amorphous HfO₂ with 6.7 OH/nm², reaction O-H* + ZrCp(NMe2)3 → O-Zr(C5H5)(NMe2)2* + HNMe2 (ZrCp(NMe2)3 = (cyclopentadienyl)tris(dimethylamido)zirconium) at a full inhibitor layer of (dimethylamino)trimethylsilane (bound by SiMe3(NMe2) + H* → SiC3H9* + C2H7N; 2.5 per nm²), slab cell with a surface area of 1.19 nm²; optB88-vdW//r2SCAN+rVV10 (remark: not checked against measurements; a surface atom is drawn up, over an unknown barrier; one patch of a glass that a learned potential made; other bonds change too); reaction energy between isolated reactants and isolated products: -0.13 eV